First-principles data

Task: estimate the TPSS result for MgO4SnZn2 in No. 111.
Answer: theoretical band gap 0.7 eV

Task: estimate the RPBE result for CMo5N7Ti3 in No. 8 (+3.6% biaxial strain parallel to (010)).
Answer: theoretical band gap 0.0 eV

Q: What does r2SCANh give for HfO6Pb2Ti in No. 99 (+0.75% biaxial strain parallel to (100))?
A: The theoretical band gap is 3.5 eV.

Task: estimate the PBEsol result for pyrite-type ZnSe2 in Pa-3 (-3% uniaxial strain along [110], other dimensions held).
Answer: theoretical band gap 0.6 eV